{"compound": "orthorhombic CaF2", "method": "DFT-r2SCAN", "relative energy (fluorite-type polymorph taken as zero) [meV/atom]": 34.69}